Calculated properties

crystal; space group; case; method; remark; result
SiF₃-NHSiH₃ + HCl reaction in water (Si–N bond breaking, silicon nitride cluster model); -; 3 further explicit waters, etchant at 1 mol/L, its parts already together, associative path; DLPNO-CCSD(T)/CBS//B3LYP-D4 plus ωB97M-V/SMD solvation; "this method missed its lab check; ωB97M-V's Si-N barriers are far below those from measured etch rates"; "Gibbs energy of activation at 25 °C taken as the largest increase from the reactants or any preceding minimum on or off the reaction path 61.6 kJ mol⁻¹; log10 of the pseudo-first-order Eyring rate constant per bond in s⁻¹ at 25 °C and 1 mol/L preassociated etchant 2.0"
hydroxylated (0001) surface of α-Al₂O₃ at a bridging OH coverage of 15.3 nm⁻²; -; "band of the bend of OH bonded to two Al (mixed with the rock of CH3 bonded to Si; the 2nd highest in wavenumber of 3 such; 2 modes per cell) at the reacting site after the step O-H* + SiMe3Cl → O-SiMe3* + HCl, 1.4 nm² cell"; DFT-PBEsol; "not checked against measurements; the product may have lower forms"; absolute IR intensity A per cell (E-field perpendicular to the surface) 38 km/mol
β-trisilicon tetranitride; -; Hf(Si) defect; DD-RSH-CAM; "spin-orbit coupling matters here, and is left out; less sure for a partly filled d or f shell; the carriers may be the host's own; a charge may not be stable"; "transition level ε(-2/-4) measured from the VBM 6.30 eV; transition level ε(-2/-4) measured down from the CBM 0.58 eV"
yttrium tritelluride; Cmcm; axes a < c < b; DFT (r2SCAN); without dispersion, so weakly bound layers or chains may lie too far apart; "unit-cell edge length a 4.332 Å; lattice constant b 26.366 Å; lattice parameter c 4.333 Å"